Computed values

a-HfO2 with an OH site density of 6.7 sites/nm², reaction O-H* + HfCpCl3 → O-Hf(C5H5)Cl2* + HCl (HfCpCl3 = trichloro(cyclopentadienyl)hafnium) at a full inhibitor layer of acetylacetone (enol) (bound by Hacac + OH* → C5H7O2* + H2O; 3.3 per nm²), less one molecule per cell,, lateral cell area: 1.19 nm² / rev-vdW-DF2//r2SCAN+rVV10 (remark: not checked against measurements; one patch of a glass that a learned potential made; the inhibitors move aside, over an unknown barrier) / reaction energy to the fully separated products, referenced to the separated reactants 0.55 eV
bare TiN(100), reaction [C6H6N]* + ZrCl4 → Cl* + [C6H6N]ZrCl3 at a full inhibitor layer of aniline (bound by aniline → C6H6N* + ½ H2; 4.5 per nm²), 1.78 nm² cell / optB88-vdW//r2SCAN+rVV10 (remark: not checked against measurements) / reaction energy to the fully separated products, referenced to the separated reactants 0.92 eV
a-SiO2 with an OH site density of 4.1 sites/nm², reaction O-[C3H9Si]* + AlH3(NMe3) → O-AlH2(NMe3)* + [C3H9Si]H (AlH3(NMe3) = trihydrido(trimethylamine)aluminium) at a full inhibitor layer of (dimethylamino)trimethylsilane (bound by SiMe3(NMe2) + H* → SiC3H9* + C2H7N; 2.8 per nm²), less one molecule per cell,, lateral cell area: 1.45 nm² / r2SCAN+rVV10 (remark: not checked against measurements; one patch of a glass that a learned potential made; the slab has a lower form) / reaction energy from the separated reactants to the adsorbed products -0.95 eV / reaction energy to the fully separated products, referenced to the separated reactants -0.43 eV